{"formula": "Al2FeRh3", "sg": "P4/mmm, tetragonal", "xc": "r²SCAN", "a [Å]": 2.978, "unit-cell parameter c [Å]": 8.977, "crystal density [g cm⁻³]": 8.730, "average nearest-neighbor distance ⟨dNN⟩ [Å]": 2.575, "shortest interatomic distance [Å]": 2.567}
{"formula": "S8V5", "sg": "C2/m, monoclinic", "case": "Ta substituting for vanadium (Ta_{V}) (site 2 of 3), substitution level 1/10", "xc": "r²SCAN", "a [Å]": 11.30, "unit-cell parameter b [Å]": 6.973, "unit-cell parameter c [Å]": 8.073, "doped-site bond distance d_avg, averaged over the 9 nearest neighbours [Å]": 2.687}
{"formula": "B4GaP5", "sg": "Imm2, orthorhombic", "xc": "r²SCAN", "a [Å]": 3.314, "unit-cell parameter b [Å]": 16.74, "unit-cell parameter c [Å]": 4.737}
{"formula": "ClNb2S6Se5Sn4", "sg": "P3m1, trigonal", "case": "dopants on mutually distant sites", "xc": "r2SCAN+D3(BJ)", "a [Å]": 7.285, "unit-cell parameter c [Å]": 18.22, "minimum Cl–Cl separation [Å]": 5.146}
{"formula": "RhCoHgGa", "sg": "F-43m", "xc": "GGA-PBEsol", "a [Å]": 6.120, "crystal density [g cm⁻³]": 12.52, "average nearest-neighbor distance ⟨dNN⟩ [Å]": 2.650, "average distance between Ga and its 8 nearest neighbours [Å]": 2.650}
{"formula": "tetragonal perovskite O3SnTi", "case": "Al substituting for Sn (Al_{Sn}), substitution level 1/8", "xc": "r²SCAN", "a [Å]": 3.824, "unit-cell parameter c [Å]": 4.495, "doped-site bond distance d_avg, averaged over the 4 nearest neighbours [Å]": 1.806, "ΔV/V (per-atom volumes) [%]": -0.870}
{"formula": "Hf5N6Ti", "sg": "P2/m, monoclinic", "xc": "r²SCAN", "a [Å]": 5.497, "unit-cell parameter b [Å]": 3.179, "unit-cell parameter c [Å]": 7.754}
{"formula": "AlAs4In3", "sg": "R-3m, rhombohedral", "case": "Pb substituting for In (Pb_{In}) (site 2 of 2), substitution level 1/12", "xc": "r²SCAN", "a [Å]": 3.954, "unit-cell parameter c [Å]": 38.92, "doped-site bond distance d_avg, averaged over the 6 nearest neighbours [Å]": 2.910, "ΔV/V (per-atom volumes) [%]": 0.854}